Calculated properties

At the r2SCAN level, Ba2Zn2GeSi (#99) shows a magnitude of CQ(Ge) of 1.66 MHz, a highest Ge NQR frequency of 0.276 MHz, a Vzz at the Si nucleus of -0.26 ×10²¹ V/m² and an asymmetry parameter η of the Si EFG tensor of 0.00.
At the r2SCAN level, ZrMnGe2 (#129) shows an average net Bader charge per Zr atom of 1.52 e, an average net Bader charge per Mn atom of 0.32 e and an average net Bader charge per Ge atom of -0.92 e.
According to r2SCAN, CaNi2Ga2 (P4/nmm) has a reflectance (λ = 450 nm) of 54 %, a reflectance (λ = 550 nm) of 63 %, a reflectance (λ = 633 nm) of 66 % and a reflectance (λ = 650 nm) of 66 %.
At the r2SCAN level, Cu6Au5Sb (Immm) shows a DOS at the Fermi level (SOC included) of 0.29 per eV per atom.
At the r2SCAN level, Ni4Al (#74) shows a density of states at the Fermi level of 0.62 per eV per atom.
At the r2SCAN+rVV10 level, C12H16CaK2N12O16 (C2/m) shows a valence-band separation Ev1 − Ev2 of 0.00 eV.
At the r2SCAN+rVV10 shifted to the HSE06 gap level, Ba2MnInS5 (#36) shows a zero-frequency electronic refractive index of 2.73, a high-frequency dielectric constant of 7.46, a refractive index at a wavelength of 589 nm of 2.34, a long-wavelength birefringence of 0.266, a refractive-index anisotropy at 589 nm of 0.661 and an optical absorption edge at 1 μm⁻¹ (direct transitions only) of 1.10 eV.
At the r2SCAN level, BaCaLa2Rh (P4/mmm) shows a Vzz at the Ba nucleus of 1.38 ×10²¹ V/m², an asymmetry parameter η of the Ba EFG tensor of 0.00, a magnitude of CQ(Ba) of 7.90 MHz, a highest Ba NQR frequency of 3.95 MHz, a Vzz at the Ca nucleus of -6.31 ×10²¹ V/m² and an asymmetry parameter η of the Ca EFG tensor of 0.00.
According to r2SCAN, Rb2Be(SO4)2·2H2O (#14) has a minimum hydrogen–oxygen bond distance d_min of 0.98 angstrom, a minimum sulfur–oxygen bond distance d_min of 1.46 angstrom, a minimum beryllium–oxygen bond distance d_min of 1.59 angstrom and a minimum rubidium–oxygen bond distance d_min of 2.76 angstrom.
At the r2SCAN level, AlH2P3O10 (P21/c) shows an elastic shear modulus of 36.2 GPa, an elastic modulus of 84.6 GPa, a Poisson's coefficient ν of 0.17, a mass per unit volume of 2.65 g/cm³, a bulk modulus of 39.3 GPa and a universal anisotropy factor AU of 0.82.
According to r2SCAN, Ca4IrPt (#15) has a L* (CIELAB colour) of 75, a CIE a* of -2, a b* coordinate in CIELAB colour space of 10 and a CIELAB chroma of 10.
At the r2SCAN+rVV10 level, La4GePSe2 (#10) shows an elastic stiffness C44 of 57.3 GPa, an elastic stiffness C55 of 56.8 GPa, an elastic stiffness C66 of 43.5 GPa, an elastic stiffness C15 of -21.0 GPa, an elastic stiffness C25 of 20.9 GPa and an elastic stiffness C35 of 0.2 GPa.
At the r2SCAN level, Mg2MoRh5B2 (P4/mbm) shows a minimum rhodium–boron bond distance d_min of 2.14 angstrom, a minimum molybdenum–rhodium bond distance d_min of 2.64 angstrom and a minimum magnesium–boron bond distance d_min of 2.71 angstrom.
At the r2SCAN level, Y5Co2Cu (#140) shows a nearest-neighbour Co–Co distance of 2.22 angstrom, a minimum yttrium–cobalt bond distance d_min of 2.90 angstrom and a minimum yttrium–copper bond distance d_min of 3.11 angstrom.
According to r2SCAN, Eu2ZnAl7 (P4mm) has a minimum zinc–aluminum bond distance d_min of 2.47 angstrom, a nearest-neighbour Al–Al distance of 2.55 angstrom and a minimum europium–aluminum bond distance d_min of 3.24 angstrom.
At the r2SCAN level, MgZn4Ge (#216) shows a density of states at the Fermi level of 0.42 per eV per atom.
According to r2SCAN, AgPuF5 (C2/c) has a ΔE_hull of 97 meV per atom, a cohesive energy of the solid of 4.54 eV atom⁻¹, a mass per unit volume of 7.39 g/cm³ and a formation enthalpy with spin-orbit coupling of -3.058 eV atom⁻¹.
At the r2SCAN level, Ca2Ag3Au2 (#12) shows an interband ε2 at 0.5 eV of 68, an interband ε2 at 0.75 eV of 41, an interband ε2 at 1 eV of 29, an interband ε2 at 1.25 eV of 20, an interband ε2 at 1.5 eV of 14 and an interband ε2 at 2 eV of 9.2.
At the r2SCAN level, CrMnIr2 (P4/mmm) shows a mean Cr Bader volume of 9.4 Å^3, a mean Mn Bader volume of 9.7 Å^3 and a mean Ir Bader volume of 17.6 Å^3.
According to r2SCAN+U, Gd2Mo2O7 (#88) has a valence band effective density of states Nv at room temperature of 1.7e+20 per cm³, a splitting between the top valence band and the next same-spin band of 0.06 eV and a depth of the opposite-spin valence-band top below the VBM of 2.11 eV.
According to r2SCAN, Co4NiPt4 (#139) has a bulk modulus B0 of 233 GPa.
At the r2SCAN+rVV10 level, YBiOSe2 (#129) shows a valence-band separation Ev1 − Ev2 of 0.00 eV.
At the r2SCAN level, La4CuGa3 (P4/mmm) shows a 4s orbital population per Ga atom (occupied states) of 1.2, a normalized first moment of the occupied Ga 4s projected density of states about EF of -5.82 eV, a 4p orbital population per Ga atom (occupied states) of 1.9 and a normalized first moment of the occupied Ga 4p projected density of states about EF of -1.35 eV.
At the r2SCAN level, Hg2PdPuO6 (#12) shows a density of states effective mass for electrons of 8.9 m₀, an effective density of states at the conduction band edge at room temperature of 6.7e+20 per cm³, a ΔE to next CB (same spin) of 0.01 eV, a hole effective mass of 3.0 m₀, a density-of-states mass md* for holes of 8.4 m₀ and a valence band effective density of states Nv at room temperature of 6.1e+20 per cm³.